Computed values

Formula & Symmetry & System & Theory & Result \\
\hline
tetragonal CoNiSi4 & P4/mmm & - & GFN1-xTB (tight binding) & cell volume per atom 14 Å^3/atom \\
rhombohedral ScZnInO4 & R3m & +1.5% isotropic strain within the (11-20) plane & mBJ & theoretical energy gap 3.2 eV \\
Sn5Ge3 & P-43m & +2.4% biaxial strain in the (001) plane & DFT-PBE & theoretical energy gap 0.0 eV \\
Sm3InN & Pm-3m & -0.75% uniaxial strain along [001] & DFT-PBE & magnetic moment 3.4 μB/atom \\